Calculated properties

Q: What does HSE06 ΔSCF on r²SCAN geometries give for a Ga atom (neighbours O at 1.89, 1.92, 1.93 and 2.17 Å; H at 1.59 Å; nearest metal Ga at 2.93 Å; 1.59 Å from the defect) at an O vacancy holding one H (charge -1; as H on metal; the missing O was bonded to 3 Ga; nearest metals Ga at 1.4 Å, Ga at 1.5 Å, Ga at 2.6 Å, Ga at 2.8 Å and Ga at 3.4 Å) in amorphous Ga2O3 (remark: not checked against measurements; a learned potential made the glass; the structure isn't a minimum in HSE06; metals trap two of the electrons; without the cell's charged background, about 0.2 eV higher per unit of positive charge)?
A: The Ga 2p BE shift vs. mean Ga BE of the defect-free film is -0.26 eV.